{"compound": "aniline adsorbed on bare MgO(100)", "system": "molecular adsorption, coverage 0.71 nm⁻²", "method": "r²SCAN+rVV10", "d_min(N_ads-Mg_surf) [Å]": 2.34, "largest Δd(C-N) on adsorption [Å]": 0.012}